DFT results

formula & case & method & remark & E$_B$(C 1s) (E$_F$ = 0, calibrated to one experimental line) [eV] \\
\hline
bare Ir(111) & C atom (in CH3; bonded to 3 H, and to Ir of the surface) of the adsorbed product of the step AlMe2(OiPr) → AlMe(OiPr)* + Me*, coverage 0.98 per nm² & RPBE ΔSCF on r²SCAN+rVV10 geometries & its lab check passed, but had no case like this; the product may have lower forms & 282.81 \\